Crystal	Space group	Case	Method	Result	expt.
CuAgIrAl	P3m1	-	r²SCAN	resistivity times mean free path, ρλ (mean over directions) 9.575 10⁻¹⁶ Ω m²; resistivity times mean free path, ρλ (in the basal plane) 8.694 10⁻¹⁶ Ω m²; resistivity times mean free path, ρλ (along c) 12.01 10⁻¹⁶ Ω m²; Poisson's ratio (Hill average) 0.319; longitudinal speed of sound in a polycrystal 4.721 km/s; transverse speed of sound in a polycrystal 2.434 km/s	-
Sn2NiCo	P4/mmm	-	PBEsol	resistivity times mean free path, ρλ (mean over directions) 10.96 10⁻¹⁶ Ω m²; resistivity times mean free path, ρλ (in the basal plane) 10.10 10⁻¹⁶ Ω m²; resistivity times mean free path, ρλ (along c) 13.21 10⁻¹⁶ Ω m²; Poisson's ratio (Hill average) 0.423; longitudinal speed of sound in a polycrystal 4.147 km/s; transverse speed of sound in a polycrystal 1.511 km/s	-
TaTiN2	P-6m2	-	r²SCAN	resistivity times mean free path, ρλ (mean over directions) 11.38 10⁻¹⁶ Ω m²; resistivity times mean free path, ρλ (in the basal plane) 17.40 10⁻¹⁶ Ω m²; resistivity times mean free path, ρλ (along c) 6.726 10⁻¹⁶ Ω m²; Poisson's ratio (Hill average) 0.265; longitudinal speed of sound in a polycrystal 7.258 km/s; transverse speed of sound in a polycrystal 4.104 km/s	-
MoWC	R3m	-	r²SCAN	resistivity times mean free path, ρλ (mean over directions) 8.508 10⁻¹⁶ Ω m²; resistivity times mean free path, ρλ (in the basal plane) 7.538 10⁻¹⁶ Ω m²; resistivity times mean free path, ρλ (along c) 11.46 10⁻¹⁶ Ω m²; Poisson's ratio (Hill average) 0.310; longitudinal speed of sound in a polycrystal 6.183 km/s; transverse speed of sound in a polycrystal 3.244 km/s	-
Pt2RhIr	P3m1	-	PBEsol	resistivity times mean free path, ρλ (mean over directions) 5.095 10⁻¹⁶ Ω m²; resistivity times mean free path, ρλ (in the basal plane) 4.425 10⁻¹⁶ Ω m²; resistivity times mean free path, ρλ (along c) 7.311 10⁻¹⁶ Ω m²; Poisson's ratio (Hill average) 0.341; longitudinal speed of sound in a polycrystal 4.802 km/s; transverse speed of sound in a polycrystal 2.359 km/s	-
Mo2Ta	P-3m1	-	r²SCAN	resistivity times mean free path, ρλ (mean over directions) 8.002 10⁻¹⁶ Ω m²; resistivity times mean free path, ρλ (in the basal plane) 8.361 10⁻¹⁶ Ω m²; resistivity times mean free path, ρλ (along c) 7.371 10⁻¹⁶ Ω m²; Poisson's ratio (Hill average) 0.323; longitudinal speed of sound in a polycrystal 5.510 km/s; transverse speed of sound in a polycrystal 2.817 km/s	-
GaAlBa	P-6m2	-	PBEsol	resistivity times mean free path, ρλ (mean over directions) 25.49 10⁻¹⁶ Ω m²; resistivity times mean free path, ρλ (in the basal plane) 21.37 10⁻¹⁶ Ω m²; resistivity times mean free path, ρλ (along c) 41.54 10⁻¹⁶ Ω m²; Poisson's ratio (Hill average) 0.234; longitudinal speed of sound in a polycrystal 4.060 km/s; transverse speed of sound in a polycrystal 2.392 km/s	-
VTaC	P3m1	-	r²SCAN	resistivity times mean free path, ρλ (mean over directions) 23.06 10⁻¹⁶ Ω m²; resistivity times mean free path, ρλ (in the basal plane) 24.39 10⁻¹⁶ Ω m²; resistivity times mean free path, ρλ (along c) 20.80 10⁻¹⁶ Ω m²; Poisson's ratio (Hill average) 0.285; longitudinal speed of sound in a polycrystal 6.180 km/s; transverse speed of sound in a polycrystal 3.388 km/s	-
TiAg3	P4/mmm	-	PBEsol	resistivity times mean free path, ρλ (mean over directions) 8.834 10⁻¹⁶ Ω m²; resistivity times mean free path, ρλ (in the basal plane) 7.763 10⁻¹⁶ Ω m²; resistivity times mean free path, ρλ (along c) 12.20 10⁻¹⁶ Ω m²; Poisson's ratio (Hill average) 0.369; longitudinal speed of sound in a polycrystal 4.256 km/s; transverse speed of sound in a polycrystal 1.938 km/s	-
dinickel silicide	I4/mmm	on the lattice of Pt2Si	PBEsol	resistivity times mean free path, ρλ (mean over directions) 9.776 10⁻¹⁶ Ω m²; resistivity times mean free path, ρλ (in the basal plane) 13.44 10⁻¹⁶ Ω m²; resistivity times mean free path, ρλ (along c) 6.327 10⁻¹⁶ Ω m²	-
AlCuTi	I4mm	-	PBEsol	resistivity times mean free path, ρλ (mean over directions) 12.44 10⁻¹⁶ Ω m²; resistivity times mean free path, ρλ (in the basal plane) 13.51 10⁻¹⁶ Ω m²; resistivity times mean free path, ρλ (along c) 10.74 10⁻¹⁶ Ω m²; Poisson's ratio (Hill average) 0.282; longitudinal speed of sound in a polycrystal 6.421 km/s; transverse speed of sound in a polycrystal 3.538 km/s	-
VTaN	P3m1	-	PBEsol	resistivity times mean free path, ρλ (mean over directions) 10.15 10⁻¹⁶ Ω m²; resistivity times mean free path, ρλ (in the basal plane) 10.55 10⁻¹⁶ Ω m²; resistivity times mean free path, ρλ (along c) 9.428 10⁻¹⁶ Ω m²; Poisson's ratio (Hill average) 0.277; longitudinal speed of sound in a polycrystal 6.262 km/s; transverse speed of sound in a polycrystal 3.477 km/s	-
TaTiGe2	R-3m	-	r²SCAN	resistivity times mean free path, ρλ (mean over directions) 12.96 10⁻¹⁶ Ω m²; resistivity times mean free path, ρλ (in the basal plane) 12.79 10⁻¹⁶ Ω m²; resistivity times mean free path, ρλ (along c) 13.32 10⁻¹⁶ Ω m²; Poisson's ratio (Hill average) 0.309; longitudinal speed of sound in a polycrystal 4.956 km/s; transverse speed of sound in a polycrystal 2.606 km/s	-
WTaC	P3m1	-	PBEsol	resistivity times mean free path, ρλ (mean over directions) 10.91 10⁻¹⁶ Ω m²; resistivity times mean free path, ρλ (in the basal plane) 11.59 10⁻¹⁶ Ω m²; resistivity times mean free path, ρλ (along c) 9.750 10⁻¹⁶ Ω m²; Poisson's ratio (Hill average) 0.256; longitudinal speed of sound in a polycrystal 5.762 km/s; transverse speed of sound in a polycrystal 3.301 km/s	-
L10 GaTi	P4/mmm	-	r²SCAN	resistivity times mean free path, ρλ (mean over directions) 9.762 10⁻¹⁶ Ω m²; resistivity times mean free path, ρλ (in the basal plane) 8.822 10⁻¹⁶ Ω m²; resistivity times mean free path, ρλ (along c) 12.41 10⁻¹⁶ Ω m²; Poisson's ratio (Hill average) 0.241; longitudinal speed of sound in a polycrystal 6.072 km/s; transverse speed of sound in a polycrystal 3.547 km/s	-
TaWN	P3m1	-	r²SCAN	resistivity times mean free path, ρλ (mean over directions) 6.458 10⁻¹⁶ Ω m²; resistivity times mean free path, ρλ (in the basal plane) 6.982 10⁻¹⁶ Ω m²; resistivity times mean free path, ρλ (along c) 5.614 10⁻¹⁶ Ω m²; Poisson's ratio (Hill average) 0.431; longitudinal speed of sound in a polycrystal 4.807 km/s; transverse speed of sound in a polycrystal 1.671 km/s	-
Sn2CuAg	P-3m1	-	PBEsol	resistivity times mean free path, ρλ (mean over directions) 10.27 10⁻¹⁶ Ω m²; resistivity times mean free path, ρλ (in the basal plane) 9.042 10⁻¹⁶ Ω m²; resistivity times mean free path, ρλ (along c) 14.09 10⁻¹⁶ Ω m²; Poisson's ratio (Hill average) 0.337; longitudinal speed of sound in a polycrystal 3.822 km/s; transverse speed of sound in a polycrystal 1.894 km/s	-
IrPtAl2	P4/mmm	-	PBEsol	resistivity times mean free path, ρλ (mean over directions) 12.66 10⁻¹⁶ Ω m²; resistivity times mean free path, ρλ (in the basal plane) 17.73 10⁻¹⁶ Ω m²; resistivity times mean free path, ρλ (along c) 8.049 10⁻¹⁶ Ω m²; Poisson's ratio (Hill average) 0.318; longitudinal speed of sound in a polycrystal 5.113 km/s; transverse speed of sound in a polycrystal 2.642 km/s	-
indium metal	I4/mmm	-	PBEsol	resistivity times mean free path, ρλ (mean over directions) 6.862 10⁻¹⁶ Ω m²; resistivity times mean free path, ρλ (in the basal plane) 6.688 10⁻¹⁶ Ω m²; resistivity times mean free path, ρλ (along c) 7.240 10⁻¹⁶ Ω m²; Poisson's ratio (Hill average) 0.451; longitudinal speed of sound in a polycrystal 2.604 km/s; transverse speed of sound in a polycrystal 0.780 km/s	Poisson's ratio 0.46 (298 K), longitudinal speed of sound 2.56 km/s (polycrystal, 293 K), transverse speed of sound 710 m/s (A6 (tetragonal))
AlRuTi2	P3m1	-	PBEsol	resistivity times mean free path, ρλ (mean over directions) 11.80 10⁻¹⁶ Ω m²; resistivity times mean free path, ρλ (in the basal plane) 9.329 10⁻¹⁶ Ω m²; resistivity times mean free path, ρλ (along c) 25.16 10⁻¹⁶ Ω m²; Poisson's ratio (Hill average) 0.328; longitudinal speed of sound in a polycrystal 5.972 km/s; transverse speed of sound in a polycrystal 3.021 km/s	-
gray antimony (Sb)	-	+1% uniaxial strain along [1-100]	PBEsol	resistivity times mean free path, ρλ (mean over directions) 68.82 10⁻¹⁶ Ω m²; energy relative to the unstrained cell 0.539 meV/atom; uniaxial stress, positive in tension 0.570 GPa	-
AlCoRhTi	P4mm	-	PBEsol	resistivity times mean free path, ρλ (mean over directions) 14.77 10⁻¹⁶ Ω m²; resistivity times mean free path, ρλ (in the basal plane) 11.41 10⁻¹⁶ Ω m²; resistivity times mean free path, ρλ (along c) 35.79 10⁻¹⁶ Ω m²; Poisson's ratio (Hill average) 0.337; longitudinal speed of sound in a polycrystal 6.298 km/s; transverse speed of sound in a polycrystal 3.123 km/s	-
AlNiRuTa	P4mm	-	PBEsol	resistivity times mean free path, ρλ (mean over directions) 8.907 10⁻¹⁶ Ω m²; resistivity times mean free path, ρλ (in the basal plane) 8.301 10⁻¹⁶ Ω m²; resistivity times mean free path, ρλ (along c) 10.43 10⁻¹⁶ Ω m²; Poisson's ratio (Hill average) 0.364; longitudinal speed of sound in a polycrystal 5.151 km/s; transverse speed of sound in a polycrystal 2.384 km/s	-
WTaGe	P3m1	-	r²SCAN	resistivity times mean free path, ρλ (mean over directions) 14.62 10⁻¹⁶ Ω m²; resistivity times mean free path, ρλ (in the basal plane) 17.00 10⁻¹⁶ Ω m²; resistivity times mean free path, ρλ (along c) 11.42 10⁻¹⁶ Ω m²; Poisson's ratio (Hill average) 0.335; longitudinal speed of sound in a polycrystal 4.378 km/s; transverse speed of sound in a polycrystal 2.180 km/s	-